First-principles data

Task: estimate the r2SCAN result for Mg2ZrTiNi4Bi4 [I-4].
Answer: a-axis length 6.162 angstrom, lattice parameter c 12.34 angstrom, density 8.921 g/cc and mean nearest-neighbour (NN) spacing 2.627 angstrom